Simulation summary

the Rh(001)/Ca-terminated CaSnO$_3$(010) interface was studied in r2SCAN+rVV10 with HSE06 band edges, where its n-type SBH equals 0.799 eV.
Fe6Al2H [Fm-3m] was studied in DFT (r2SCAN), where its misfit strain ε on the hexagonal BN(0001) substrate (optimal simple match with symmetry preserved) equals 3.7 %.
Within r2SCAN+rVV10 with HSE06 band edges, cubic SrCl$_2$(111) on an orthorhombic SiS$_2$(100) substrate is found to have a valence band lineup (SrCl$_2$ measured from SiS$_2$) of -1.22 eV and a conduction band lineup (SrCl$_2$ measured from SiS$_2$) of 1.56 eV.
tetragonal CdZnTe$_2$(100) [zincblende (110)] deposited on trigonal Si$_3$N$_4$(10$\bar{1}$0) was studied in r2SCAN+rVV10, where its work of separation (WoS) equals 1.07 J/m2, its closest atomic contact across the interface equals 1.89 Å and its interfacial dipole shift equals -0.273 eV.
Within r2SCAN+rVV10, cubic TiC(100) deposited on cubic GaSb(100) is found to have a closest atomic contact across the interface of 1.98 Å and an interfacial dipole shift of 0.107 eV.
orthorhombic SrCaGe(001) deposited on monoclinic Nb$_2$O$_5$(100) was studied in r2SCAN+rVV10, where its work of separation (WoS) equals 1.54 J/m2, its closest atomic contact across the interface equals 2.28 Å and its interfacial dipole shift equals -2.46 eV.
D019 Ti$_3$In [P6$_3$/mmc] was studied in DFT (r2SCAN), where its bulk modulus K equals 116 GPa.
Within r2SCAN+rVV10, cubic LiCl(100) deposited on orthorhombic CaSO$_4$(010) is found to have a work of separation (WoS) of 0.348 J/m2, a closest atomic contact across the interface of 2.09 Å and an interfacial dipole shift of 0.201 eV.
Within r2SCAN+rVV10, cubic PbS(111) deposited on orthorhombic ZrGeTe$_4$(010) is found to have a work of separation (WoS) of 0.209 J/m2, a closest atomic contact across the interface of 3.60 Å and an interfacial dipole shift of -0.215 eV.
Within DFT (r2SCAN), γ-TiAl [P4/mmm] (remark: the magnetic order is undecided) is found to have a highest magnetic moment on any atom of 0.36 μB, a magnetization of 0.00 T, a magnitude of the spin polarization at the Fermi level of 0.00 % and an E(lowest non-FM order) − E(FM) of -1 meV per magnetic atom.
monoclinic ZnV$_2$O$_6$(001) on an orthorhombic InVO$_4$(001) substrate was studied in r2SCAN+rVV10 with HSE06 band edges, where its valence band lineup (ZnV$_2$O$_6$ measured from InVO$_4$) equals 0.280 eV and its conduction band lineup (ZnV$_2$O$_6$ measured from InVO$_4$) equals -0.784 eV.
cubic CsCl(110) on an orthorhombic PbZrO$_3$(001) substrate was studied in r2SCAN+rVV10 with HSE06 band edges, where its valence band lineup (CsCl measured from PbZrO$_3$) equals -1.71 eV and its conduction band lineup (CsCl measured from PbZrO$_3$) equals 1.34 eV.
Within r2SCAN+rVV10 with HSE06 band edges, hexagonal ZnO(11$\bar{2}$0) on a monoclinic BiO$_2$(100) substrate is found to have a valence band lineup (ZnO measured from BiO$_2$) of 0.594 eV and a conduction band lineup (ZnO measured from BiO$_2$) of 0.806 eV.
Within DFT (r2SCAN), HoNi4Al [Cmmm] is found to have a G-modulus of 75 GPa and an elastic modulus (E) of 193 GPa.
Within r2SCAN+rVV10, delafossite PtCoO$_2$(11$\bar{2}$0) deposited on hexagonal WSe$_2$(0001), lattice match 2 (remark: this method failed a lab check: work of separation) is found to have a work of separation (WoS) of 0.666 J/m2.
Within r2SCAN+rVV10 with HSE06 band edges, the Pd(111)/1L MoSSe (Se side down) contact (remark: this method failed a lab check: a barrier's change between two contacts, against spectra) is found to have an n-type SBH of 1.14 eV and a p-type SBH of 0.806 eV.
Within DFT (r2SCAN), BeGa$_5$SiBAs$_8$ [P$\bar{4}$2m] is found to have a volume per atom of 20 Å^3/atom.
cubic CdS(110) deposited on hexagonal PrBr$_3$(10$\bar{1}$0) was studied in r2SCAN+rVV10, where its work of separation (WoS) equals 0.228 J/m2, its closest atomic contact across the interface equals 2.75 Å and its interfacial dipole shift equals 0.0598 eV.
Within r2SCAN+rVV10, A15 Nb$_3$Te(100) deposited on tetragonal WO$_3$(001) is found to have a closest atomic contact across the interface of 2.13 Å and an interfacial dipole shift of -2.19 eV.
Within r2SCAN+rVV10, tetragonal MoSi$_2$(101) deposited on hexagonal AlN(0001)A, lattice match 2 (remark: this method failed a lab check: work of separation) is found to have a work of separation (WoS) of 3.02 J/m2.
the cubic LaRu$_2$(100)/cubic NaCl(100) contact was studied in r2SCAN+rVV10 with HSE06 band edges (remark: this method failed a lab check: a barrier's change between two metals on one substrate), where its n-type SBH equals 1.34 eV and its p-type SBH equals 5.34 eV.
Within DFT (r2SCAN), a (10$\bar{1}$0)-oriented Y$_3$Ni$_2$RuAl$_3$ surface [P$\bar{6}$2m] (NM calculation) is found to have a surface energy per unit area of 1.5 J/m2.
Within r2SCAN+rVV10, the Al(111)/MgF$_2$(101) interface (remark: this method failed a lab check: a work of adhesion's change between two substrates) is found to have an interfacial cleavage energy of 0.330 J/m2, a work of adhesion (capped at twice the metal surface energy) of 0.333 J/m2 and an equilibrium contact angle of 133 °.
Within r2SCAN+rVV10 with HSE06 band edges, 1L-PtTeS/1L-MoTeS (remark: this method failed a lab check: barrier for holes) is found to have a valence band lineup (MoTeS measured from PtTeS) of 0.172 eV.
Hf$_6$PtAlSb [P$\bar{6}$] was studied in DFT (r2SCAN), where its exothermicity of the reaction with Mg(s) equals 0.00 eV per Mg atom and its weight gain in the first step of magnesium uptake equals 2.9 %.
Within r2SCAN+rVV10, rock-salt NaI(100) deposited on chalcopyrite AgAlTe$_2$(110) is found to have a work of separation (WoS) of 0.235 J/m2, a closest atomic contact across the interface of 2.75 Å and an interfacial dipole shift of -0.953 eV.
Within DFT (r2SCAN), a (001)-oriented Lu$_2$Nb$_4$Ga$_3$C$_3$ surface [Cmcm] is found to have a surface energy per unit area of 2.0 J/m2.
a CaSnO$_3$/PbSn$_x$Ti$_{1-x}$O$_3$ (x = 0.25) heterostructure, pseudomorphic on SrTiO$_3$(001) was studied in a dielectric-dependent hybrid with spin–orbit coupling, where its valence band lineup (CaSnO$_3$ measured from PbSn$_{0.25}$Ti$_{0.75}$O$_3$) equals -1.84 eV, its theoretical band gap of CaSnO$_3$ equals 5.19 eV and its theoretical band gap of PbSn$_{0.25}$Ti$_{0.75}$O$_3$ equals 2.54 eV.
cubic KCl(110) on a cubic BeSe(110) substrate was studied in r2SCAN+rVV10 with HSE06 band edges, where its valence band lineup (KCl measured from BeSe) equals -2.73 eV and its conduction band lineup (KCl measured from BeSe) equals 0.526 eV.
tetragonal Mo$_3$B$_2$(100) deposited on cubic Li$_2$Te(110) was studied in r2SCAN+rVV10, where its closest atomic contact across the interface equals 2.22 Å and its interfacial dipole shift equals 1.03 eV.
rock-salt MgO(100) deposited on cubic MgRh$_2$O$_4$(100) was studied in r2SCAN+rVV10, where its work of separation (WoS) equals 1.51 J/m2, its closest atomic contact across the interface equals 2.01 Å and its interfacial dipole shift equals -0.804 eV.
the TiAl(101)/polar orthorhombic hafnia-structured HfO$_2$(100) interface was studied in r2SCAN+rVV10 with HSE06 band edges, where its n-type SBH equals 1.62 eV.